Crystal; System; Method; Remark; E_bind vs. free atom (> 0 if bound) [eV]
isolated Au adatom on a 1T-SnS2 monolayer; unreacted adsorbed state; DFT (PBEsol); "the same calculation in r2SCAN+rVV10 missed its lab check; rests on an intact structure that is metastable against reacting with the surface"; 1.88
single In atom adsorbed on bare Si(100) in the p(2×2) asymmetric-dimer reconstruction; unreacted adsorbed state; HSE06+D3(BJ)//r²SCAN+rVV10; the same calculation in r2SCAN+rVV10 missed its lab check; 2.68